one-shot HSE06 on r²SCAN+rVV10 orbitals and geometries gives a free-standing (101) film of 6 cation layers cut from tetragonal (P42/nmc) HfO2 (indexed on a 3.6 × 3.6 × 5.2 Å cell, bare, doped with 1 Ti for Hf per 45 Å² cell, dopants in the outermost cation layer) (remark: the same calculation in r2SCAN+rVV10 missed its lab check; includes the doped film's leaving its phase) a segregation energy relative to the slab center (negative = favorable) of -1.277 eV per Ti.

one-shot HSE06 on r²SCAN+rVV10 orbitals and geometries gives a free-standing (001) film of 6 cation layers cut from polar orthorhombic (Pca21) ZrO2 (polar axis c, 1×2 cell, with 2 × (OH⁻ added on the positive face and H⁺ added on the negative face), doped with 1 Ti for Zr per 53 Å² cell, dopants in the outermost cation layer at the polarization's positive face) (remark: the same calculation in r2SCAN+rVV10 missed its lab check) a segregation energy relative to the slab center (negative = favorable) of -0.972 eV per Ti.

one-shot HSE06 on r²SCAN+rVV10 orbitals and geometries predicts that a substrate-free Hf0.5Zr0.5O2 film with a thickness of 6 cation layers, cut parallel to the (100) plane of the polar Pca21 crystal (polar axis c, Hf and Zr in alternate planes, 1×2 cell, bare, doped with 1 Ti for Hf per 51 Å² cell, dopants in the outermost cation layer at the face with the lower vacuum level before doping) (remark: the same calculation in r2SCAN+rVV10 missed its lab check; the doped film is only metastable with the dopants in the middle) has a segregation energy relative to the slab center (negative = favorable) of -0.700 eV per Ti.